With DFT (PBEsol), we obtain for LiCrO2 (C2/m) a mean distance from the Li site to its 2 nearest neighbours of 2.056 Å.